Calculated properties

1. HfPt4Se10 (P-3m1, #164), neutral missing selenium atom (site 2 of 5), 45-atom cell: r²SCAN+D3(BJ) average outward breathing displacement of the defect's nearest neighbours -0.007 Å, largest host-atom relaxation distance 0.133 Å
2. Cr3WMo2C6 (P3m1, #156), neutral missing carbon atom (site 2 of 6), 48-atom cell: DFT-r2SCAN average outward breathing displacement of the defect's nearest neighbours 0.014 Å, largest host-atom relaxation distance 0.033 Å
3. MoCr2 (Fd-3m, #227), neutral antisite molybdenum on the chromium sublattice, 24-atom cell: DFT-r2SCAN average outward breathing displacement of the defect's nearest neighbours 0.085 Å, largest host-atom relaxation distance 0.090 Å
4. GaB2P3 (P3m1, #156), neutral missing phosphorus atom (site 5 of 6), 48-atom cell: DFT-r2SCAN (remark: doubtful: the result may have an error that comes from the set-up or the analysis) average outward breathing displacement of the defect's nearest neighbours 0.827 Å
5. Ge2BiInTe5 (P3m1, #156), neutral antisite germanium on the indium sublattice, 36-atom cell: r²SCAN+rVV10 average outward breathing displacement of the defect's nearest neighbours -0.025 Å, largest host-atom relaxation distance 0.242 Å
6. Pd2NiZn (P4/mmm), neutral Ni vacancy, 32-atom cell: DFT-PBEsol average outward breathing displacement of the defect's nearest neighbours -0.054 Å, largest host-atom relaxation distance 0.078 Å
7. TiPd2Zn3 (P4mm, #99), neutral antisite zinc on the palladium sublattice (next to 4 Pd, 4 Ti and 6 Zn), 24-atom cell: DFT-r2SCAN average outward breathing displacement of the defect's nearest neighbours 0.001 Å, largest host-atom relaxation distance 0.060 Å
8. TiMo3Te8 (Pmm2), neutral Mo vacancy (site 2 of 3), 24-atom cell: r²SCAN+rVV10 average outward breathing displacement of the defect's nearest neighbours -0.042 Å, largest host-atom relaxation distance 0.081 Å